| Crystal | Symmetry | System | Method | Remark | Defect formation enthalpy ΔHf [eV] |
|---|---|---|---|---|---|
| Cl2 Sn1 | C2/m | neutral native tin interstitial, Cl-rich environment, 27 atoms per supercell | HSE06 | doubtful: it includes the strain energy of another functional's geometry | 4.41 |
| B1 Ru3 Ta1 | Pm-3m | neutral tantalum-on-ruthenium antisite, 35-atom supercell, referenced to the pure elements | r2SCAN | - | 1.59 |
| Al1 Cu2 Ga1 Te4 | I-42m | neutral copper-on-aluminum antisite, 32-atom supercell, referenced to the pure elements | r2SCAN | doubtful | 1.13 |
| Cu2 La1 O4 S2 Sb2 | I4/mmm | neutral copper vacancy, 44-atom supercell, referenced to the pure elements | PET-OMat-S (machine-learned potential) | doubtful: it includes the strain energy of another functional's geometry | 0.91 |